DFT results

According to DFT-PBEsol, a substitutional Ga impurity at the Si site (Ga(Si)) (site 3 of 4) in trigonal Ge₂Si (space group P3m1) (1 in every 12 substituted) has a calculated gap between filled and empty levels of 0.000 eV. At the DFT-PBEsol level, the (11-20) surface of NiAs-type PtSn (space group P63/mmc) (6.2 Å film) shows a surface energy of 1.20 J/m². According to DFT-r2SCAN, the orthorhombic silicon(IV) oxide (010) surface (space group Pna2₁) (14.2 Å thick layer) has an ionization energy of 8.26 eV. As measured, SiO2 (amorphous) has an ionisation energy of 9.4 eV. At the DFT-PBE level, a neutral Al vacancy defect (Vac(Al)) in hexagonal AlCdTi₄C₂ (space group P6̄m2) (supercell of 32 atoms) shows a density of states within about 0.4 eV of the Fermi level of 0.655 states/eV per atom. According to PW91, a neutral B vacancy defect (Vac(B)) in c-boron monophosphide (54-atom supercell, P-rich conditions) (remark: doubtful: it includes the strain energy of another functional's geometry) has a formation energy of 2.77 eV. At the DFT-PBE level, a neutral Lu vacancy defect (Vac(Lu)) in rhombohedral LuRbSe₂ (space group R3̄m) (supercell of 28 atoms) shows a mean outward shift of the defect site's first shell of neighbours of 0.141 Å and a largest shift of a host atom of 0.165 Å. According to rigid-ion Morse (force field), the orthorhombic zirconium(IV) oxide (010) surface (space group Pnma) (5.1 Å thick layer) has a surface energy of 2.57 J/m². When ZrO2 (amorphous) is measured, the mean surface energy is 0.7 J/m² (surface enthalpy, derived from experimental data). At the SevenNet-0 (machine-learned potential) level, a substitutional Zn impurity at the Al site (Zn(Al)) (4-fold site) in tetragonal Al₃AuLa (space group I4mm) (1 in every 15 substituted) shows a substitution energy of 0.28 eV. At the SCAN level, the neutral N self-interstitial (Nᵢ) in tetragonal HfTi₂CN₂ (space group I4/mmm) (supercell of 30 atoms) shows a density of states within about 0.4 eV of the Fermi level of 0.289 states/eV per atom. At the PBE+D3(BJ) level, a neutral In-on-Ga antisite (In(Ga)) in trigonal GaIn₂P₃ (space group P3m1) (24-atom simulation cell, with respect to the elemental phases) (remark: doubtful: it includes the strain energy of another functional's geometry) shows a formation energy of 0.35 eV. According to HSE03, the monoclinic WHfO₄ (100) surface (space group P2₁) (9.8 Å thick layer) has a calculated smallest direct gap of 0.867 eV. According to DFT (LDA), an ultrathin sheet of Ga₄Te₂SeS (remark: doubtful) has an electron affinity of 4.12 eV. At the HSE03 level, a neutral Se vacancy (6-fold site) in laitakarite (Bi4Se3) (space group R-3m) (28-atom cell) shows a calculated gap between filled and empty levels of 0.137 eV. According to PET-MAD-S 1.6 (machine-learned potential), monoclinic Sn₂Ge₂SSe₃ (space group Pm) (remark: doubtful: it includes the strain energy of another functional's geometry) has a formation energy of -0.33 eV per atom. According to PBE+D3(BJ), an ultrathin sheet of hexagonal gallium monotelluride (space group P6₃/mmc) (3 layers thick) has an electron affinity of 4.18 eV. At the SevenNet-0 (machine-learned potential) level, a neutral C vacancy defect (Vac(C)) in monoclinic strontium acetylide (24-atom supercell, Sr-rich conditions) shows a formation energy of 2.67 eV.